Calculated properties

r2SCAN+rVV10 run on cation–anion co-doped tetragonal Hf₀.₅Zr₀.₅O₂ (P42/nmc) with Al on 6.25% of cation sites and Cl on 3.12% of anion sites, stress-free, Hf₁₅Zr₁₅Al₂O₆₂Cl₂ SQS supercell, one configuration (remark: the tetragonal cell is distorted, and is tetragonal only on average; the cell is held, and may deform if free) finished: effective frequency of the polar lattice vibrations = 175 cm-1
r2SCAN+rVV10 run on P42/nmc tetragonal HfO₂ containing 9.38% aluminum and 9.38% phosphorus on the metal sites, stress-free, Hf₂₆Al₃P₃O₆₄ SQS supercell, one configuration (remark: the tetragonal cell is distorted, and is tetragonal only on average; the cell is held, and may deform if free) finished: effective frequency of the polar lattice vibrations = 241 cm-1